Calculated properties

We ran r2SCAN+D3(BJ) on ZrSSe in P3m1 and found that its lowest optical phonon at the zone centre (negative if imaginary) is 22.50 cm⁻¹.

When YHf2N3 in P-3m1 is calculated with HISS, the volume is 12 Å³ per atom.